Computed values

transition-state theory on r2SCAN+rVV10 run on a-SiO₂ (4.1 OH/nm²), reaction [C5H13O2Si]* + Ru(tmm)(CO)3 → [C5H13O2Si]Ru(tmm)(CO)2* + CO (Ru(tmm)(CO)3 = tricarbonyl(trimethylenemethane)ruthenium) at a full inhibitor layer of trimethoxy(propyl)silane (bound by Si(nPr)(OMe)3 + H* → SiC5H13O2* + CH4O; 2.8 per nm²), less one molecule per cell,, 1.45 nm² cell, gas at 10 Pa (remark: not checked against measurements; an unconfirmed saddle; one patch of a glass that a learned potential made; the slab has a lower form; with estimated vibrations) finished: log10 A (s⁻¹), reaction from the adsorbed state, 250 °C = 12.1, log10 of the first-order rate constant for reaction of the adsorbed species, in s⁻¹, at 250 °C = -8.0
transition-state theory on r2SCAN+rVV10 run on bare Ru(0001) surface, reaction HfI4 → HfI4* (between the inhibitors) at a full inhibitor layer of butanal (bound by butanal → C4H7O* + ½ H2; 3.8 per nm²), 1.57 nm² cell, gas at 10 Pa (remark: not checked against measurements; from a constrained structure, not a true saddle; the inhibitors move aside, over an unknown barrier; the top may be a constrained point on the way into the layer; with estimated vibrations) finished: log10 A (s⁻¹), reaction from the adsorbed state, 250 °C = 12.1, log10 of the first-order rate constant for reaction of the adsorbed species, in s⁻¹, at 250 °C = 8.7